1. an O vacancy near the interface of amorphous La2O3 on amorphous SiO2, 3.1 Å into the amorphous La2O3 from interface 1, at a site bonded to 4 La: TASK (remark: one site in one model; a lower structure may be missing; the same calculation in HSE06 missed its lab check) effective correlation energy U (charge +1) 0.31 eV
2. N substituting for O near the a-Al<sub>2</sub>O<sub>3</sub>/a-InGa<sub>3</sub>Zn<sub>2</sub>O<sub>8</sub> interface, 6.3 Å into the amorphous InGa3Zn2O8 from interface 1, at a site bonded to 1 Ga + 2 In + 1 Zn: TASK (remark: one site in one model; includes a wider rearrangement of the stack; not converged with the cell's size; its depth differs with its charge; the same calculation in HSE06 missed its lab check) effective correlation energy U (charge +1) -0.39 eV
3. Al-vacancy defect near the interface of pseudomorphically strained Al<sub>0.25</sub>Ga<sub>0.75</sub>N on GaN(0001), 3.5 Å into the Al0.25Ga0.75N from interface 2, the N face, (000-1), of GaN against Al0.25Ga0.75N, at a site bonded to 4 N: HSE06 (remark: one site in one model; this method missed its lab check) effective correlation energy U (charge -1) 0.39 eV, effective correlation energy U (charge -2) 0.40 eV
4. single Ge vacancy in the near-interface region of HfO<sub>2</sub> on (001)-oriented Ge, 4.7 Å into the Ge from interface 1, the upper (001) face of Ge against HfO2, at a site bonded to 4 Ge: HISS (remark: one site in one model; the same calculation in HSE06 missed its lab check) effective correlation energy U (charge +1) 0.21 eV